First-principles data

* β-SrSi2 in I4_1/amd, crystal structure from r2SCAN: LAK product ρλ of resistivity and mean free path (constant mean free path, along a) 21.0 ×10⁻¹⁶ Ω m², product ρλ of resistivity and mean free path (constant mean free path, along c) 38.9 ×10⁻¹⁶ Ω m², product ρλ of resistivity and mean free path (constant mean free path, from the conductivity's mean over directions) 24.8 ×10⁻¹⁶ Ω m²
* TlCu2Te2 in I4/mmm, r2SCAN structure: DFT-PBEsol product ρλ of resistivity and mean free path (constant mean free path, along a) 18.3 ×10⁻¹⁶ Ω m², product ρλ of resistivity and mean free path (constant mean free path, along c) 84.1 ×10⁻¹⁶ Ω m², product ρλ of resistivity and mean free path (constant mean free path, from the conductivity's mean over directions) 24.7 ×10⁻¹⁶ Ω m²
* In4Rh2Sc5 in Pbam, after r2SCAN structural relaxation, unit cell with c < a < b: r2SCAN + spin-orbit coupling product ρλ of resistivity and mean free path (constant mean free path, along a) 31.5 ×10⁻¹⁶ Ω m², product ρλ of resistivity and mean free path (constant mean free path, along b) 35.5 ×10⁻¹⁶ Ω m², product ρλ of resistivity and mean free path (constant mean free path, along c) 14.3 ×10⁻¹⁶ Ω m², product ρλ of resistivity and mean free path (constant mean free path, from the conductivity's mean over directions) 23.1 ×10⁻¹⁶ Ω m²
* Ti2Cd in I4/mmm, r2SCAN structure: r2SCAN + spin-orbit coupling product ρλ of resistivity and mean free path (constant mean free path, along a) 16.6 ×10⁻¹⁶ Ω m², product ρλ of resistivity and mean free path (constant mean free path, along c) 30.5 ×10⁻¹⁶ Ω m², product ρλ of resistivity and mean free path (constant mean free path, from the conductivity's mean over directions) 19.6 ×10⁻¹⁶ Ω m²
* InAuCa in Pnma, after r2SCAN structural relaxation, unit cell with b < a < c: r2SCAN + spin-orbit coupling product ρλ of resistivity and mean free path (constant mean free path, along a) 35.3 ×10⁻¹⁶ Ω m², product ρλ of resistivity and mean free path (constant mean free path, along b) 17.4 ×10⁻¹⁶ Ω m², product ρλ of resistivity and mean free path (constant mean free path, along c) 22.1 ×10⁻¹⁶ Ω m², product ρλ of resistivity and mean free path (constant mean free path, from the conductivity's mean over directions) 22.9 ×10⁻¹⁶ Ω m²
* Pd3B in Pnma, after r2SCAN structural relaxation, unit cell with c < a < b: LAK product ρλ of resistivity and mean free path (constant mean free path, along a) 18.2 ×10⁻¹⁶ Ω m², product ρλ of resistivity and mean free path (constant mean free path, along b) 11.4 ×10⁻¹⁶ Ω m², product ρλ of resistivity and mean free path (constant mean free path, along c) 11.5 ×10⁻¹⁶ Ω m², product ρλ of resistivity and mean free path (constant mean free path, from the conductivity's mean over directions) 13.0 ×10⁻¹⁶ Ω m²
* Ga2Ir in Cmcm, r2SCAN-optimized geometry with lattice parameters a < c < b: DFT-r2SCAN product ρλ of resistivity and mean free path (constant mean free path, along a) 9.52 ×10⁻¹⁶ Ω m², product ρλ of resistivity and mean free path (constant mean free path, along b) 61.2 ×10⁻¹⁶ Ω m², product ρλ of resistivity and mean free path (constant mean free path, along c) 53.5 ×10⁻¹⁶ Ω m², product ρλ of resistivity and mean free path (constant mean free path, from the conductivity's mean over directions) 21.4 ×10⁻¹⁶ Ω m²
* YOsB4 in Pbam, r2SCAN structure, axes c < a < b: LAK product ρλ of resistivity and mean free path (constant mean free path, along a) 26.4 ×10⁻¹⁶ Ω m², product ρλ of resistivity and mean free path (constant mean free path, along b) 29.8 ×10⁻¹⁶ Ω m², product ρλ of resistivity and mean free path (constant mean free path, along c) 36.7 ×10⁻¹⁶ Ω m², product ρλ of resistivity and mean free path (constant mean free path, from the conductivity's mean over directions) 30.4 ×10⁻¹⁶ Ω m²
* LaPtGe in I41md, r2SCAN structure: LAK product ρλ of resistivity and mean free path (constant mean free path, along a) 19.9 ×10⁻¹⁶ Ω m², product ρλ of resistivity and mean free path (constant mean free path, along c) 28.9 ×10⁻¹⁶ Ω m², product ρλ of resistivity and mean free path (constant mean free path, from the conductivity's mean over directions) 22.2 ×10⁻¹⁶ Ω m²
* YCo2B2 in I4/mmm: TASK (remark: not checked against measurements) product ρλ of resistivity and mean free path (constant mean free path, along a) 18.1 ×10⁻¹⁶ Ω m², product ρλ of resistivity and mean free path (constant mean free path, along c) 10.1 ×10⁻¹⁶ Ω m², product ρλ of resistivity and mean free path (constant mean free path, averaged over directions) 14.3 ×10⁻¹⁶ Ω m²
* CrB-type HfAl in Cmcm: TASK (remark: not checked against measurements) product ρλ of resistivity and mean free path (constant mean free path, along a) 7.12 ×10⁻¹⁶ Ω m², product ρλ of resistivity and mean free path (constant mean free path, along b) 21.1 ×10⁻¹⁶ Ω m², product ρλ of resistivity and mean free path (constant mean free path, along c) 19.9 ×10⁻¹⁶ Ω m², product ρλ of resistivity and mean free path (constant mean free path, averaged over directions) 12.6 ×10⁻¹⁶ Ω m²
* Tl3Ca in Pm-3m, crystal structure from r2SCAN: r2SCAN + spin-orbit coupling product ρλ of resistivity and mean free path (constant mean free path) 15.9 ×10⁻¹⁶ Ω m²
* Mo2IrB2 in Pnnm, r2SCAN structure, axes c < a < b: DFT-PBEsol product ρλ of resistivity and mean free path (constant mean free path, along a) 18.7 ×10⁻¹⁶ Ω m², product ρλ of resistivity and mean free path (constant mean free path, along b) 11.1 ×10⁻¹⁶ Ω m², product ρλ of resistivity and mean free path (constant mean free path, along c) 17.1 ×10⁻¹⁶ Ω m², product ρλ of resistivity and mean free path (constant mean free path, from the conductivity's mean over directions) 14.8 ×10⁻¹⁶ Ω m²
* PbTi2C in P6_3/mmc: RPBE (remark: not checked against measurements) product ρλ of resistivity and mean free path (constant mean free path, along a) 9.70 ×10⁻¹⁶ Ω m², product ρλ of resistivity and mean free path (constant mean free path, along c) 40.2 ×10⁻¹⁶ Ω m², product ρλ of resistivity and mean free path (constant mean free path, averaged over directions) 13.0 ×10⁻¹⁶ Ω m²
* SnLiS2 in R-3m, crystal structure from r2SCAN: LAK (remark: the lattice has imaginary phonons at 295 K in one or more functionals) product ρλ of resistivity and mean free path (constant mean free path, along a) 19.6 ×10⁻¹⁶ Ω m², product ρλ of resistivity and mean free path (constant mean free path, along c) 24.5 ×10⁻¹⁶ Ω m², product ρλ of resistivity and mean free path (constant mean free path, from the conductivity's mean over directions) 21.0 ×10⁻¹⁶ Ω m²
* beta-ZrSi in Cmcm: LAK (remark: not checked against measurements) product ρλ of resistivity and mean free path (constant mean free path, along a) 26.1 ×10⁻¹⁶ Ω m², product ρλ of resistivity and mean free path (constant mean free path, along b) 23.8 ×10⁻¹⁶ Ω m², product ρλ of resistivity and mean free path (constant mean free path, along c) 20.8 ×10⁻¹⁶ Ω m², product ρλ of resistivity and mean free path (constant mean free path, averaged over directions) 23.4 ×10⁻¹⁶ Ω m²
* Al2Pt3Sr in P6/mmm: DFT-PBEsol (remark: not checked against measurements; the lattice has imaginary phonons at 295 K in one or more functionals) product ρλ of resistivity and mean free path (constant mean free path, along a) 34.9 ×10⁻¹⁶ Ω m², product ρλ of resistivity and mean free path (constant mean free path, along c) 7.37 ×10⁻¹⁶ Ω m², product ρλ of resistivity and mean free path (constant mean free path, averaged over directions) 15.5 ×10⁻¹⁶ Ω m²
* NbS in P-6m2: DFT-r2SCAN (remark: not checked against measurements) product ρλ of resistivity and mean free path (constant mean free path, along a) 9.73 ×10⁻¹⁶ Ω m², product ρλ of resistivity and mean free path (constant mean free path, along c) 6.31 ×10⁻¹⁶ Ω m², product ρλ of resistivity and mean free path (constant mean free path, averaged over directions) 8.24 ×10⁻¹⁶ Ω m²
* IrYGe in Pnma, after r2SCAN structural relaxation, unit cell with b < a < c: LAK product ρλ of resistivity and mean free path (constant mean free path, along a) 41.8 ×10⁻¹⁶ Ω m², product ρλ of resistivity and mean free path (constant mean free path, along b) 23.8 ×10⁻¹⁶ Ω m², product ρλ of resistivity and mean free path (constant mean free path, along c) 32.0 ×10⁻¹⁶ Ω m², product ρλ of resistivity and mean free path (constant mean free path, from the conductivity's mean over directions) 30.9 ×10⁻¹⁶ Ω m²
* MgPd2 in Pnma, r2SCAN structure, axes b < a < c: LAK product ρλ of resistivity and mean free path (constant mean free path, along a) 14.2 ×10⁻¹⁶ Ω m², product ρλ of resistivity and mean free path (constant mean free path, along b) 28.8 ×10⁻¹⁶ Ω m², product ρλ of resistivity and mean free path (constant mean free path, along c) 15.6 ×10⁻¹⁶ Ω m², product ρλ of resistivity and mean free path (constant mean free path, from the conductivity's mean over directions) 17.7 ×10⁻¹⁶ Ω m²
* SnZnY in P6_3/mmc, crystal structure from r2SCAN: r2SCAN + spin-orbit coupling product ρλ of resistivity and mean free path (constant mean free path, along a) 47.6 ×10⁻¹⁶ Ω m², product ρλ of resistivity and mean free path (constant mean free path, along c) 88.2 ×10⁻¹⁶ Ω m², product ρλ of resistivity and mean free path (constant mean free path, from the conductivity's mean over directions) 56.3 ×10⁻¹⁶ Ω m²
* Al3Pd2Ca in P6/mmm, crystal structure from r2SCAN: DFT-PBEsol product ρλ of resistivity and mean free path (constant mean free path, along a) 21.0 ×10⁻¹⁶ Ω m², product ρλ of resistivity and mean free path (constant mean free path, along c) 12.5 ×10⁻¹⁶ Ω m², product ρλ of resistivity and mean free path (constant mean free path, from the conductivity's mean over directions) 17.1 ×10⁻¹⁶ Ω m²
* SrCd2Ga2 in I4/mmm, r2SCAN structure: r2SCAN + spin-orbit coupling product ρλ of resistivity and mean free path (constant mean free path, along a) 17.5 ×10⁻¹⁶ Ω m², product ρλ of resistivity and mean free path (constant mean free path, along c) 11.4 ×10⁻¹⁶ Ω m², product ρλ of resistivity and mean free path (constant mean free path, from the conductivity's mean over directions) 14.9 ×10⁻¹⁶ Ω m²
* In2Au4Rb in I4/mcm, crystal structure from r2SCAN: r2SCAN + spin-orbit coupling product ρλ of resistivity and mean free path (constant mean free path, along a) 30.5 ×10⁻¹⁶ Ω m², product ρλ of resistivity and mean free path (constant mean free path, along c) 12.9 ×10⁻¹⁶ Ω m², product ρλ of resistivity and mean free path (constant mean free path, from the conductivity's mean over directions) 21.0 ×10⁻¹⁶ Ω m²